Simulation summary

amorphous In-Ga-Zn-O (In:Ga:Zn = 10:1:1), O atom (bonded to 3 In and 1 Zn; 3.33 Å from the defect) at interstitial H (charge -1; as H on metal; nearest metals In at 1.9 Å, In at 2.3 Å, In at 2.9 Å, Ga at 3.1 Å and Ga at 3.4 Å) by DFT-r2SCAN (remark: such values missed their lab check; a learned potential made the glass; usually not the lowest form at this charge) → ¹⁷O quadrupolar coupling constant C_Q -0.77 MHz, η (EFG) 0.15
glassy InGaZnO4, O atom (of a hydroxyl; neighbours Zn at 1.94 Å (which has 4 O), Ga at 1.94 Å (5 O); H at 0.994 Å; 0.99 Å from the defect) at interstitial H (charge -1; as a hydroxyl; nearest metals Zn at 2.4 Å, Ga at 2.5 Å, Ga at 2.7 Å, Zn at 2.9 Å and Zn at 2.9 Å) by HSE06 on r2SCAN geometries (remark: such values missed their lab check; a learned potential made the glass; it may ionize in a larger cell; metals trap two of the electrons, and in HSE06 such forms are almost never as stable as charge +1) → ¹⁷O quadrupolar coupling constant C_Q 5.72 MHz, η (EFG) 0.72
amorphous In-Ga-Zn oxide (In:Ga:Zn = 2:1:1), O atom (bonded to 1 In and 2 Ga; 2.84 Å from the defect) at an O vacancy holding one H (charge +1; as H on metal; the missing O was bonded to 3 In and 1 Zn; nearest metals In at 1.9 Å, In at 2.2 Å, In at 2.3 Å, Ga at 3.5 Å and Zn at 3.5 Å) by HSE06 on r2SCAN geometries (remark: such values missed their lab check; a learned potential made the glass; includes a lasting rearrangement of the glass) → ¹⁷O quadrupolar coupling constant C_Q 5.22 MHz
non-crystalline In-Ga oxide of metal composition In:Ga = 3:1, O atom (bonded to 2 In and 1 Ga at 1.82 to 2.13 Å), undefected host, quenched structure no. 3 by HSE06 on r2SCAN geometries (remark: such values missed their lab check; a learned potential made the glass) → ¹⁷O quadrupolar coupling constant C_Q -3.36 MHz